Simulation summary

With r²SCAN, we obtain for a random alloy of Nb1.875Mo0.125O5 [C2/c] an average volume per atom of 12.0 A^3/atom.